formula, symmetry, theory, average distance d_avg from Co to the 12 nearest atoms [Å], average distance d_avg from Pd to the 12 nearest atoms [Å]
monoclinic Co₃PdNi₈, "C2/m, No. 12", r2SCAN, 2.501, 2.519